[PET-OMat-S (machine-learned potential)] HfSi5C5Sn [P3m1]: volume = 13 Å³/atom
[PBE+D3] cubic perovskite lithium barium hydride: volume = 12 Å³/atom